DFT results

Task: estimate the r2SCAN result for a two-dimensional structure of ordered TaMoSe2.5S1.5 (remark: doubtful: it includes the strain energy of another functional's geometry).
Answer: enthalpy of mixing from the two-dimensional end members Mo4Se5S3 and Ta4Se5S3 of the same structure type 9.758 meV/atom